Calculated properties

Li-Mg-Ga compound Li2MgGa [F-43m, no. 216], wavelength: 633, thickness: 10 by DFT (PBEsol) => least plasma energy over polarisations 6.32 eV, ratio of the second-greatest to the greatest of the three principal plasma energies 1, width of the clear window above the lowest plasmon 0.00 eV, reflectance at 633 nm 40 %, plasmonic quality −ε1/ε2 at 633 nm 0.00, lightness L* 81
Fe-Pd compound FePd4 [I4/m, no. 87], (2 3 1) face by r2SCAN meta-GGA => work function 4.71 eV
RbIn5Se8 [C2/m], no spin by r2SCAN meta-GGA => volume 28.8 Å³/atom
SrHf(BO3)2 [R-3, no. 148] by G0W0 with spin-orbit coupling => computed band gap 8.17 eV